DFT results

La2IrAuBi2 [No. 115]
functional: DFT (r2SCAN)
magnetic moment: 0.00 μ_B/atom

TiFeNi2 [No. 194]
functional: DFT (r2SCAN)
magnetic moment: 0.48 μ_B/atom

Lu2Ni14As3 [R32]
functional: DFT (r2SCAN)
magnetic moment: 0.12 μ_B/atom

Ru2CuAu [No. 25]
functional: DFT (r2SCAN)
magnetic moment: 0.00 μ_B/atom

Ba3CoFe2O9 [No. 166]
functional: DFT (r2SCAN)
magnetic moment: 0.47 μ_B/atom

RhPb [P6/mmm]
functional: DFT (r2SCAN)
magnetic moment: 0.00 μ_B/atom

Sc2PdPt2 [No. 40]
functional: DFT (r2SCAN)
magnetic moment: 0.00 μ_B/atom

VP2O7 [No. 5]
functional: r²SCAN+U
magnetic moment: 0.10 μ_B/atom

Tl2PaUO6 [No. 225]
functional: r²SCAN+U
remark: the magnetic order is undecided
magnetic moment: 0.00 μ_B/atom

CaAl2ThO6 [No. 44]
functional: hybrid DFT (HSE06)
magnetic moment: 0.00 μ_B/atom

ErIr2B2 [No. 70]
functional: DFT-PBE
remark: 4f moments left out
magnetic moment: 0.00 μ_B/atom

Rb4OCl2 [No. 139]
functional: DFT (r2SCAN)
magnetic moment: 0.00 μ_B/atom